Calculated properties

| Crystal | Functional | Remark | Standard deviation of the (0/-2) charge transition level over sites [eV] | Standard deviation over sites of the (0/-2) transition level above the valence band maximum [eV] |
|---|---|---|---|---|
| interstitial O in non-crystalline Ga-Zn oxide of metal ratio Ga:Zn = 5:1 | DFT (r2SCAN) | a learned potential made the glass; not checked against measurements, and a related check on crystals missed | 0.17 | 0.15 |